Calculated properties

compound & symmetry & functional & formation energy [eV per atom] \\
\hline
Ti6WFe5 & Immm & DFT-r2SCAN & -0.12 \\
Sc2CrRu3 & P63/mmc & DFT-r2SCAN & -0.34 \\
monoclinic Rb3CePm2S6 & C2/m & r2SCAN+rVV10 & -2.14 \\
monoclinic Ti2Pd8Zn & C2/m & DFT-r2SCAN & -0.52 \\
tetragonal Zr5Mn4In & P4/mmm & DFT-r2SCAN & -0.10 \\
monoclinic ZnGa4Al & C2/c & DFT-r2SCAN & 0.12 \\
orthorhombic La2NiSi3 & Fmmm & DFT-r2SCAN & -0.87 \\
monoclinic Rb2KBP2 & C2/c & r2SCAN+rVV10 & -0.53 \\
monoclinic Sr2CuCl6 & P21/c & r2SCAN+U+rVV10 & -2.15 \\
triclinic Sr6MgMo3O14 & P1 & r2SCAN+U & -2.80 \\
monoclinic Na3Ag3CuF8 & C2/m & r2SCAN+U & -2.02 \\
trigonal CaMgCo2Ge2 & P-3m1 & DFT-r2SCAN & -0.31 \\